{"compound": "LaRhNiSnAs(100)", "space_group": "P4/nmm, No. 129", "system": "6.4 Å slab", "method": "r2SCAN+rVV10", "density of states within about 0.2 eV of the Fermi level [states/eV per atom]": 0.860}
{"compound": "Au2InSn", "space_group": "R3m, No. 160", "method": "HISS", "density of states within about 0.2 eV of the Fermi level [states/eV per atom]": 0.318, "mean Fermi velocity [10⁵ m/s]": 12.25}
{"compound": "HfTi2Se", "space_group": "Cmcm", "system": "(010) surface, 14.6 Å film", "method": "r2SCAN+SOC", "density of states within about 0.2 eV of the Fermi level [states/eV per atom]": 0.883}
{"compound": "Ta7Ir6(10-11)", "space_group": "R-3m, No. 166", "system": "4.5 Å slab", "method": "r2SCAN meta-GGA", "density of states within about 0.2 eV of the Fermi level [states/eV per atom]": 1.125}